Computed values

Q: What does r2SCAN+rVV10 give for the band of the rock of CH3 bonded to C (mixed with the C-C stretch of CH3 bonded to C; the 3rd highest in wavenumber of 4 such; 2 modes per cell) at the reacting site after the step N-H* + Hf(NEtMe)4 → N-Hf(NEtMe)3* + HNEtMe on SiO2(101) (α-cristobalite, 4.9 NH2/nm²) (1.6 nm² cell) (remark: one of several forms of this termination; the product may have lower forms)?
A: The relative contribution of the named vibration to the band is 23 %.

Q: What does r2SCAN+rVV10 give for the band of the bend of SiH bonded to two Si (mixed with the bend of H bonded to two Si; the lower in wavenumber of 2 such; one mode per cell) at the reacting site after the step H* + H* → H2(g) (with both atoms from the first of two neighbouring top atoms that aren't dimerised (SiH-H and SiH-H); each site atom also has an outer H) on H-covered Si(001)-2×1 (2.4 nm² cell) (remark: the product may have lower forms)?
A: The relative contribution of the named vibration to the band is 69 %.